{"formula": "InLu₂S", "sg": "R3̄m, No. 166", "xc": "GGA-PBEsol", "near-Fermi-level density of states (DOS, window half-width ≈ 0.2 eV) [states/eV per atom]": 0.394, "Fermi velocity averaged over the Fermi surface [10⁵ m/s]": 5.633, "GH [GPa]": 41.99, "isotropic Young's modulus in the Voigt–Reuss–Hill (VRH) scheme [GPa]": 107.3, "C11 [GPa]": 135.2, "C12 [GPa]": 35.30}